formula; system; method; remark; result
α-cristobalite SiO₂(101) with 4.9 F atoms per nm²; "etch step (*O)SiF3 + CH3F(g) → *OCH3 + SiF4(g) (CH3F breaking the last Si-O back bond; once the site has reacted with 2 HF), surface unit cell of 1.63 nm²"; ωB97M-V//r2SCAN+rVV10 with a CCSD(T) cluster correction; r2SCAN+rVV10 missed its lab check on barriers; "activation energy Ea, referenced to the adsorbed state 3.04 eV; transition-state energy relative to the separated reactants 2.63 eV; backward barrier from the adsorbed product state 3.09 eV; overall activation barrier including product desorption (maximum energy increase from any state to a subsequent one) 3.04 eV"
Si(100)-(2×1)-H with singly H-terminated dimer atoms; reaction Si-H* + Sn(NMe2)4 → Si-Sn(NMe2)3* + HNMe2 (ligand exchange on a hydrogen-ended surface), surface cell area 1.18 nm²; RPBE//r2SCAN+rVV10; not checked against measurements; "Ea (relative to the adsorbed state) 0.30 eV; transition-state energy relative to the separated reactants 0.97 eV; backward barrier from the adsorbed products 0.62 eV; effective energy barrier including the desorption step (largest climb from any state to any later state) 1.01 eV"